Computed values

At the MACE-MPA-0 (machine-learned potential) level, SrNiMnZn (space group R3m) shows a bulk elastic modulus of 52 GPa. According to DFT (PBEsol), FeCoAl2 (space group Fm-3m) (at 10 GPa) has a bulk elastic modulus of 236 GPa.